DFT results

DFT-r2SCAN predicts that an In atom (bonded to 6 O; 2.82 Å from the defect) at interstitial H (charge -1; as a hydroxyl; nearest metals In at 2.5 Å, In at 2.7 Å, Zn at 2.8 Å, In at 2.8 Å and In at 3.1 Å) in low-density amorphous InGaZnO4 (5.24 g/cm³) (remark: such values missed their lab check, which had only other elements; a learned potential made the glass; metals trap two of the electrons, and in HSE06 such forms are almost never as stable as charge +1; includes a lasting rearrangement of the glass) has a QCC C_Q for In-115 of -218 MHz and a quadrupolar asymmetry parameter ηQ of 0.89.

DFT-r2SCAN predicts that an In atom (bonded to 5 O; 2.58 Å from the defect) at interstitial H (charge +1; as a hydroxyl; nearest metals Ga at 2.5 Å, In at 2.6 Å, In at 2.6 Å, In at 2.9 Å and In at 2.9 Å) in In-Ga-O in the amorphous phase (In:Ga at. ratio 1:2) (remark: such values missed their lab check, which had only other elements; a learned potential made the glass; includes a lasting rearrangement of the glass) has a QCC C_Q for In-115 of -336 MHz and a quadrupolar asymmetry parameter ηQ of 0.42.

LAK on r2SCAN geometries gives an In atom (bonded to 5 O; 3.97 Å from the defect) at an O vacancy holding two H (charge 0; as two H on metals; the missing O was bonded to 2 In, 1 Ga and 1 Zn; nearest metals In at 2.1 Å, In at 2.1 Å, Ga at 2.3 Å, Zn at 2.8 Å and Ga at 3.3 Å) in amorphous In-Ga-Zn oxide (In:Ga:Zn = 3:1:2) (remark: such values missed their lab check, which had only other elements; a learned potential made the glass; includes a lasting rearrangement of the glass) a QCC C_Q for In-115 of -218 MHz.

LAK on r2SCAN geometries predicts that an In atom (bonded to 5 O and 1 H; to 6 O without the defect; 1.91 Å from the defect) at interstitial H (charge -1; as H on metal; nearest metals Zn at 1.7 Å, In at 1.9 Å, In at 2.6 Å, Zn at 2.7 Å and In at 3.0 Å) in In-Ga-Zn oxide (amorphous, 2:1:1 metal atomic ratio) (remark: such values missed their lab check, which had only other elements; a learned potential made the glass; usually not the lowest form at this charge) has a QCC C_Q for In-115 of -170 MHz.

DFT-r2SCAN gives an In atom (bonded to 4 O; 3.42 Å from the defect) at interstitial H (charge -1; as H on metal; nearest metals Zn at 1.9 Å, In at 2.0 Å, In at 2.2 Å, Zn at 3.2 Å and Ga at 3.3 Å) in In-Ga-Zn oxide (amorphous, 5:1:6 metal atomic ratio) (remark: such values missed their lab check, which had only other elements; a learned potential made the glass; usually not the lowest form at this charge) a QCC C_Q for In-115 of 150 MHz and a quadrupolar asymmetry parameter ηQ of 0.81.

HSE06 on r2SCAN geometries predicts that an In atom (neighbours O at 2.09, 2.19, 2.22 and 2.29 Å; H at 1.74 Å; nearest metal Zn at 2.92 Å; 1.74 Å from the defect) at interstitial H (charge -1; as H on metal; nearest metals In at 1.7 Å, In at 2.4 Å, In at 3.1 Å, Zn at 3.3 Å and Zn at 3.6 Å) in In-Ga-Zn oxide (amorphous, 4:2:3 metal atomic ratio) (remark: such values missed their lab check, which had only other elements; a learned potential made the glass; usually not the lowest form at this charge) has a QCC C_Q for In-115 of -382 MHz and a quadrupolar asymmetry parameter ηQ of 0.42.

DFT-r2SCAN predicts that an In atom (with a share of the trapped electrons; neighbours O at 2.14, 2.24, 2.27 and 2.31 Å; nearest metal Zn at 2.80 Å; 2.67 Å from the defect) at interstitial H (charge -1; as a hydroxyl; nearest metals In at 2.3 Å, Zn at 2.4 Å, In at 2.5 Å, Zn at 2.5 Å and In at 2.7 Å) in In-Ga-Zn oxide (amorphous, 4:1:1 metal atomic ratio) (remark: such values missed their lab check, which had only other elements; a learned potential made the glass; it may ionize in a larger cell; metals trap two of the electrons, and in HSE06 such forms are almost never as stable as charge +1; the sign means little, as η is near 1) has a QCC C_Q for In-115 of 223 MHz and a quadrupolar asymmetry parameter ηQ of 0.92.

LAK on r2SCAN geometries predicts that an In atom (neighbours O at 2.15, 2.16, 2.18, 2.22, 2.22 and 2.27 Å; nearest metal In at 3.25 Å; 2.56 Å from the defect) at interstitial H (charge +1; as a hydroxyl; nearest metals In at 2.5 Å, In at 2.6 Å, In at 2.8 Å, In at 2.9 Å and In at 2.9 Å) in amorphous In-Ga oxide (In:Ga = 3:1) (remark: such values missed their lab check, which had only other elements; a learned potential made the glass) has a QCC C_Q for In-115 of 150 MHz and a quadrupolar asymmetry parameter ηQ of 0.38.

DFT-r2SCAN predicts that an In atom (bonded to 5 O; 3.24 Å from the defect) at interstitial H (charge -1; as a hydroxyl; nearest metals In at 2.7 Å, In at 2.7 Å, In at 2.8 Å, In at 3.0 Å and In at 3.1 Å) in amorphous In2O3 (remark: such values missed their lab check, which had only other elements; a learned potential made the glass; it may ionize in a larger cell; metals trap two of the electrons, and in HSE06 such forms are almost never as stable as charge +1) has a QCC C_Q for In-115 of 237 MHz and a quadrupolar asymmetry parameter ηQ of 0.45.

HSE06 on r2SCAN geometries predicts that an In atom (bonded to 7 O; 2.77 Å from the defect) at interstitial H (charge +1; as a hydroxyl; nearest metals In at 2.4 Å, In at 2.8 Å, Zn at 2.8 Å, In at 2.8 Å and In at 2.9 Å) in amorphous In-Ga-Zn oxide (In:Ga:Zn = 3:1:1) (remark: such values missed their lab check, which had only other elements; a learned potential made the glass) has a QCC C_Q for In-115 of -219 MHz.

LAK on r2SCAN geometries gives an In atom (bonded to 5 O at 1.99 to 2.30 Å) in In-Ga-Zn oxide (amorphous, 5:1:3 metal atomic ratio) (no defects, quench #3) (remark: such values missed their lab check, which had only other elements; a learned potential made the glass) a QCC C_Q for In-115 of 163 MHz.

DFT-r2SCAN gives an In atom (bonded to 5 O; 2.50 Å from the defect) at interstitial H (charge -1; as a hydroxyl; nearest metals Zn at 2.3 Å, Zn at 2.3 Å, In at 2.5 Å, Zn at 2.6 Å and Zn at 2.6 Å) in In-Zn-O in the amorphous phase (In:Zn at. ratio 1:5) (remark: such values missed their lab check, which had only other elements; a learned potential made the glass; it may ionize in a larger cell; metals trap two of the electrons, and in HSE06 such forms are almost never as stable as charge +1; includes a lasting rearrangement of the glass) a QCC C_Q for In-115 of 168 MHz and a quadrupolar asymmetry parameter ηQ of 0.55.

LAK on r2SCAN geometries gives an In atom (bonded to 6 O; 3.67 Å from the defect) at interstitial H (charge -1; as a hydroxyl; nearest metals Ga at 2.5 Å, In at 2.5 Å, Ga at 2.6 Å, Ga at 3.0 Å and Ga at 3.0 Å) in amorphous In-Ga-Zn oxide (In:Ga:Zn = 2:3:1) (remark: such values missed their lab check, which had only other elements; a learned potential made the glass; it may ionize in a larger cell; metals trap two of the electrons, and in HSE06 such forms are almost never as stable as charge +1) a QCC C_Q for In-115 of 308 MHz.

DFT-r2SCAN gives an In atom (bonded to 6 O; to 5 O without the defect; 3.00 Å from the defect) at interstitial H (charge -1; as a hydroxyl; nearest metals In at 2.6 Å, Ga at 2.7 Å, In at 2.8 Å, In at 2.9 Å and In at 2.9 Å) in In-Ga-Zn oxide (amorphous, 2:2:1 metal atomic ratio) (remark: such values missed their lab check, which had only other elements; a learned potential made the glass; the structure isn't a minimum in HSE06; metals trap two of the electrons, and in HSE06 such forms are almost never as stable as charge +1; includes a lasting rearrangement of the glass) a QCC C_Q for In-115 of 188 MHz and a quadrupolar asymmetry parameter ηQ of 0.73.

r2SCAN with semicore states gives an In atom (bonded to 5 O at 2.03 to 2.35 Å) in amorphous In-Zn oxide (In:Zn = 1:3) (defect-free, quenched sample 4) (remark: such values missed their lab check, which had only other elements; a learned potential made the glass) a QCC C_Q for In-115 of 289 MHz.

DFT-r2SCAN predicts that an In atom (with a share of the trapped electrons; neighbours O at 2.16, 2.16 and 2.17 Å; nearest metal Ga at 2.75 Å; 1.55 Å from the defect) at an O vacancy (charge 0; the missing O was bonded to 1 In and 2 Ga; nearest metals In at 1.6 Å, Ga at 1.7 Å, Ga at 2.1 Å, Ga at 3.5 Å and Ga at 3.7 Å) in In-Ga-Zn oxide (amorphous, 1:2:1 metal atomic ratio) (remark: such values missed their lab check, which had only other elements; a learned potential made the glass) has a QCC C_Q for In-115 of -380 MHz and a quadrupolar asymmetry parameter ηQ of 0.36.

HSE06 on r2SCAN geometries gives an In atom (bonded to 5 O; 3.12 Å from the defect) at interstitial H (charge -1; as a hydroxyl; nearest metals Zn at 2.6 Å, In at 2.7 Å, In at 2.8 Å, Zn at 2.9 Å and In at 3.1 Å) in In-Zn-O in the amorphous phase (In:Zn at. ratio 2:1) (remark: such values missed their lab check, which had only other elements; a learned potential made the glass; it may ionize in a larger cell; metals trap two of the electrons, and in HSE06 such forms are almost never as stable as charge +1) a QCC C_Q for In-115 of 216 MHz.

HSE06 on r2SCAN geometries predicts that an In atom (bonded to 5 O; 3.46 Å from the defect) at interstitial H (charge -1; as a hydroxyl; nearest metals Zn at 2.5 Å, Zn at 2.5 Å, Zn at 2.5 Å, Zn at 2.6 Å and Zn at 3.1 Å) in amorphous In-Ga-Zn oxide (In:Ga:Zn = 1:1:4) (remark: such values missed their lab check, which had only other elements; a learned potential made the glass; metals trap two of the electrons, and in HSE06 such forms are almost never as stable as charge +1) has a QCC C_Q for In-115 of 265 MHz.

LAK on r2SCAN geometries gives an In atom (bonded to 6 O; 2.59 Å from the defect) at interstitial H (charge -1; as a hydroxyl; nearest metals In at 2.5 Å, Ga at 2.5 Å, In at 2.6 Å, In at 2.6 Å and In at 2.9 Å) in amorphous In-Ga oxide (In:Ga = 2:1) (remark: such values missed their lab check, which had only other elements; a learned potential made the glass; it may ionize in a larger cell; metals trap two of the electrons, and in HSE06 such forms are almost never as stable as charge +1; includes a lasting rearrangement of the glass) a QCC C_Q for In-115 of -115 MHz.

DFT-r2SCAN gives an In atom (bonded to 6 O; 3.77 Å from the defect) at an O vacancy holding two H (charge +2; as one H on metal and a hydroxyl; the missing O was bonded to 2 In, 1 Ga and 1 Zn; nearest metals Zn at 1.9 Å, In at 2.2 Å, Ga at 2.4 Å, In at 2.6 Å and Zn at 3.2 Å) in In-Ga-Zn oxide (amorphous, 2:1:2 metal atomic ratio) (remark: such values missed their lab check, which had only other elements; a learned potential made the glass; the sign means little, as η is near 1) a QCC C_Q for In-115 of -282 MHz and a quadrupolar asymmetry parameter ηQ of 0.91.

DFT-r2SCAN predicts that an In atom (bonded to 5 O; 3.81 Å from the defect) at an O vacancy holding one H (charge -1; as H on metal; the missing O was bonded to 1 Ga and 3 Zn; nearest metals Zn at 1.4 Å, Zn at 1.4 Å, Zn at 1.6 Å, Zn at 3.4 Å and Zn at 3.4 Å) in In-Ga-Zn oxide (amorphous, 1:3:6 metal atomic ratio) (remark: such values missed their lab check, which had only other elements; a learned potential made the glass; metals trap two of the electrons, and in HSE06 such forms are almost never as stable as charge +1) has a QCC C_Q for In-115 of 217 MHz and a quadrupolar asymmetry parameter ηQ of 0.68.

HSE06 on r2SCAN geometries predicts that an In atom (bonded to 6 O; 3.09 Å from the defect) at interstitial H (charge -1; as H on metal; nearest metals In at 1.8 Å, In at 2.7 Å, In at 2.7 Å, In at 3.1 Å and In at 3.1 Å) in In-Ga-Zn oxide (amorphous, 10:1:1 metal atomic ratio) (remark: such values missed their lab check, which had only other elements; a learned potential made the glass; usually not the lowest form at this charge) has a QCC C_Q for In-115 of -237 MHz.

r2SCAN with semicore states gives an In atom (bonded to 6 O at 2.09 to 2.31 Å) in In-Ga-Zn oxide (amorphous, 1:1:2 metal atomic ratio) (no defects, quench #3) (remark: such values missed their lab check, which had only other elements; a learned potential made the glass) a QCC C_Q for In-115 of -215 MHz.

HSE06 on r2SCAN geometries predicts that an In atom (bonded to 5 O; 2.95 Å from the defect) at an O vacancy holding two H (charge 0; as two H on metals; the missing O was bonded to 3 Ga; nearest metals Ga at 2.0 Å, Ga at 2.0 Å, Ga at 2.5 Å, Ga at 3.2 Å and Ga at 3.6 Å) in amorphous In-Ga oxide (In:Ga = 1:5) (remark: such values missed their lab check, which had only other elements; a learned potential made the glass) has a QCC C_Q for In-115 of 261 MHz.

r2SCAN with semicore states predicts that an In atom (bonded to 6 O at 2.18 to 2.28 Å) in In-Zn-O in the amorphous phase (In:Zn at. ratio 1:1) (no defects, quench #2) (remark: such values missed their lab check, which had only other elements; a learned potential made the glass) has a QCC C_Q for In-115 of 199 MHz.